Calculated properties

A Ga atom (bonded to 4 O; 2.65 Å from the defect) at interstitial H (charge -1; as a hydroxyl; nearest metals Zn at 2.2 Å, In at 2.5 Å, In at 2.6 Å, Ga at 2.7 Å and Zn at 2.7 Å) in amorphous In-Ga-Zn oxide (In:Ga:Zn = 2:2:1) was studied in r2SCAN (remark: not checked against measurements; a learned potential made the glass; metals trap two of the electrons, and in HSE06 such forms are almost never as stable as charge +1; includes a lasting rearrangement of the glass; without the cell's charged background, about 0.2 eV higher per unit of positive charge; with the core hole its sign may differ), where its initial-state Ga 1s binding-energy shift (relative to its element's mean in the defect-free film) equals 0.07 eV and its initial-state Ga 1s binding-energy shift (relative to the same atom without the defect) equals 0.22 eV. A C atom (bonded to 3 H and C) of intact adsorbed EtCOOH on clean TiN(100) surface (coverage 0.86 per nm²) was studied in r2SCAN ΔSCF on r2SCAN+rVV10 geometries (remark: not checked against measurements; at best metastable, as a reacted form is lower; the hole is probably overscreened in this small cell; a charge-transfer final state, so the main line may lie higher), where its core-level C 1s binding-energy shift (relative to C bonded to 3 H and C in gaseous EtCOOH, after adding the adsorbate-free surface's work function) equals -1.40 eV and its final-state (screening) part of the C 1s shift (relative to C bonded to 3 H and C in gaseous EtCOOH, after adding the adsorbate-free surface's work function) equals -1.67 eV. Within r2SCAN+rVV10, the reaction Hf-O + H2 → Hf-H + H-O of one molecule with one Hf-O bond in amorphous-phase HfSiO₄ (at one 2.24 Å bond picked as typical, with the attacked Hf bonded to 6 O, and the leaving O to 1 Si and 2 Hf at angles of 104° and 127° to the bond, at the transition state) (remark: a learned potential made the glass; the attacked bond doesn't fully break) is found to have a Bader charge of the attacked Hf of 2.57 e, a Bader charge of the leaving O of -1.47 e, a Bader charge of the molecule's attacking H of -0.55 e and a Bader charge of the transferred H of 0.60 e. solid Co(acac)(tfac)2 (molecular crystal, space group P212121, 4 formula units per primitive cell) was studied in rev-vdW-DF2, where its density equals 1.669 g/cm³, its shortest lattice constant equals 8.060 Å, its middle lattice constant equals 11.871 Å and its longest lattice constant equals 19.312 Å. Within ωB97M-V/SMD//B3LYP-D4, the aqueous cleavage of the Hf-O bond of Hf(OH)3-OHf(OH)3 (a cluster model of HfO2) by F⁻ (1 further explicit water, etchant at 1 mol/L, a path on which the metal first binds the new group) (remark: this method missed its lab check; includes the metal's uptake of water; the metal may hold too few waters; with so few waters the separated reactants lie too high, so the etchant seems too reactive; forms with a further bridge, which can be much lower, were left out) is found to have a Gibbs energy of the reactant complex relative to the separated reactants (25 °C) of -37.4 kJ/mol, a Gibbs energy of the first transition state relative to the separated reactants (Hf-F forms, 25 °C) of -33.5 kJ/mol, a Gibbs energy of the first intermediate relative to the separated reactants (with the bond whole and a new group other than water on the metal, 25 °C) of -105.7 kJ/mol, a Gibbs energy of the second transition state relative to the separated reactants (H transfer, 25 °C) of -47.4 kJ/mol, a Gibbs energy of the second intermediate relative to the separated reactants (with the bond whole and a new group other than water on the metal, 25 °C) of -107.7 kJ/mol and a Gibbs energy of the third transition state relative to the separated reactants (Hf-O breaks, 25 °C) of -43.5 kJ/mol. Migration of the nickel interstitial in cubic HfN [#225] was studied in optB86b-vdW on r2SCAN geometries (remark: not checked against measurements), where its migration barrier (in all three dimensions) equals 0.64 eV, its solution energy at the highest saddle (against bulk Ni) equals 6.88 eV, its energy of the true interstitial above the lowest form, where it takes a host atom's site equals 0.22 eV and its migration barrier as a true interstitial, never resting on a host atom's site equals 0.42 eV. Within r2SCAN molecular dynamics, the recoil ejection of Cl from the surface of Si0.5Ge0.5(100)-(2×1), with one Cl on each dimer atom (kick 50° from the outward normal at a random open azimuth to the Cl atom, which has 1 Cl-Ge bond to the surface and is outermost, 1.22 nm² cell at 0 K, one trajectory after a recoil of 5.251 eV) is found to have a magnetic moment within the Cl's atomic spheres (at 16.89 fs) of 0.00 μB, a magnetic moment within the Cl's atomic spheres (at 39.75 fs) of 0.00 μB, a magnetic moment within the Cl's atomic spheres (at 69.73 fs) of 0.41 μB and a magnetic moment within the Cl's atomic spheres (at 102.16 fs) of 0.48 μB. Within ωB97X-D3(BJ), the transition state for the abstraction channel leading to MoOF₃ + CH₃F in the gas-phase reaction of MoOF₄ with CH₃ (doublet path) is found to have a Mo-F distance (breaking bond) of 1.89 Å, a Mo-F Mayer bond order (breaking bond) of 0.70, a C-F distance (forming bond) of 2.12 Å and a C-F Mayer bond order (forming bond) of 0.15.